Calculated properties

KBiTi2O6 [#107] by r2SCAN+rVV10, at 0 K, by one route -> spontaneous polarisation 108.8 μC/cm²
In(OH)3 [#9] by r2SCAN+rVV10, at 0 K, by one route -> spontaneous polarisation 47.5 μC/cm²
CuMn2F6 [#3] by r2SCAN+U, at 0 K, by one route -> spontaneous polarisation 0.1 μC/cm²
Mn2FeTaO6 [R3] by r2SCAN, at 0 K, by one route -> spontaneous polarisation 87.2 μC/cm²
NaFeSe2 [Pna21] by r2SCAN, at 0 K, by one route -> spontaneous polarisation 46.3 μC/cm²